Calculated properties

At the PBE+D3(BJ) level, a 2D form of ordered Sn0.5Ge0.5S2 in P2/m, no. 10 (2-layer slab) shows a theoretical bandgap of 0.86 eV.

At the DFT-PBE level, Cu2Ni in Fm-3m, no. 225 shows a length of lattice vector a of 5.491 Å.

At the DFT-PBE level, C14 Ni3W2Si shows a length of lattice vector a of 4.751 Å and a c-axis length of 7.545 Å.

At the DFT-PBEsol level, Th4As3PTe4 in I-42m, no. 121 shows a V/N of 26.2 Å^3/atom.